First-principles data

[DFT-r2SCAN] (10-11) trigonal Pd25Ge9 surface in P-3, terminated by Pd over Pd and Pd: work function = 4.69 eV
[DFT-r2SCAN] (01-12) rhombohedral Rh3ZnIn3 surface in R-3m, terminated by Rh2In2 over RhZnIn: work function = 4.41 eV
[DFT-r2SCAN] (010) orthorhombic Sc2Nb3Si4 surface in Pnma, terminated by Si over Sc: work function = 4.87 eV
[DFT-r2SCAN] (103) tetragonal CaZn2Si2 surface in I4/mmm, terminated by Zn over Si: work function = 4.08 eV